[HSE06] HfNiBi [F-43m, cubic], ε_biax = +3% in the (110) plane, all other strains zero: density of states within about 0.2 eV of the Fermi level = 0.464 states/eV per atom, mean Fermi velocity = 6.220 10⁵ m/s, energy relative to the unstrained cell = 26.30 meV/atom, mean in-plane stress, positive in tension = 6.674 GPa
[r²SCAN+SOC] PbO2 [I4_1/amd, tetragonal], (100) biaxial strain, ε = +3%: density of states within about 0.2 eV of the Fermi level = 0.627 states/eV per atom
[PBEsol] MgLu3O [Pm-3m], +1% biaxial strain in the (111) plane: density of states within about 0.2 eV of the Fermi level = 0.533 states/eV per atom, energy relative to the unstrained cell = 2.134 meV/atom, mean in-plane stress, positive in tension = 1.712 GPa
[HSE06] TaRu3 [I4/mmm, tetragonal]: density of states within about 0.2 eV of the Fermi level = 0.744 states/eV per atom, mean Fermi velocity = 5.912 10⁵ m/s